Computed values

Calculations on Pb$_{2}$SnSTe$_{2}$ (P3m1, #156) with vdW-DF3-opt2 (remark: doubtful) yield a m$_{h}$* (harmonic average over directions) of 0.086 mₑ. With DFT (PBEsol), we obtain for Ag$_{2}$CuPS$_{4}$ (I-4, #82) an enthalpy of formation of -0.24 eV atom⁻¹.